Computed values

[r2SCAN] V3Fe4Cu (Cmmm) (remark: the magnetic order is undecided): largest site-resolved magnetic moment = 2.66 Bohr magnetons, saturation magnetic polarisation Js = 0.15 T, modulus of the electron spin polarization P(EF) = 16 %, energy of the lowest non-ferromagnetic order relative to the ferromagnetic state = -8 meV per magnetic atom
[r2SCAN] Hf2Cr3Re (P63/mmc): total magnetic moment per atom = 0.02 μB per atom
[r2SCAN] MgNiSi (Imma), no spin: computed VBM–CBM gap = 0.00 eV
[r2SCAN+rVV10] S (P3121): formation energy from the elements = 0.04 eV atom⁻¹; vs experiment: S (monoclinic, P21/c): formation enthalpy = 0.3 kJ/mol, or 0.0031 eV/atom (298 K, calorimetry)
[r2SCAN] BMnTa (#62): formation energy from the elements = -0.54 eV atom⁻¹
[r2SCAN+U] LuNiO3 (#2): formation energy from the elements = -2.37 eV atom⁻¹
[r2SCAN+rVV10] SrVHO2 (P4/mmm): formation energy from the elements = -2.33 eV atom⁻¹
[r2SCAN] Co2Mn2N (#123): bulk modulus K = 132 GPa